one-shot HSE06 on r2SCAN+rVV10 orbitals and geometries predicts that a free-standing (100) slab of monoclinic (P21/c) Hf0.5Zr0.5O2 with 6 cation layers (Hf and Zr in alternate planes, with 1 NH3 taken up on each face per 27 Å² cell) (remark: not checked against measurements) has a surface energy (mean of both faces, relative to the crystal and free NH3 at 0 K) of 0.92 J/m², an energy relative to the bulk monoclinic (P21/c) phase and free NH3 at 0 K of 261.1 meV per cation and an energy change from the bare film (per NH3 taken up, negative if favorable) of -1.375 eV.
PBEsol on r2SCAN+rVV10 geometries gives an isolated slab with 5 metal-atom layers built from bulk non-polar Pbcn ZrO2 in the (010) orientation (indexed on a 5.0 × 5.6 × 5.2 Å cell, bare) (remark: not checked against measurements; the Pbcn crystal isn't quite a minimum; it may have no barrier to the lower form; only metastable) a surface energy (mean of both faces) of 2.40 J/m², an energy relative to the bulk monoclinic (P21/c) phase of 940.8 meV per cation and a magnitude of the difference between its faces' vacuum levels of 0.03 eV.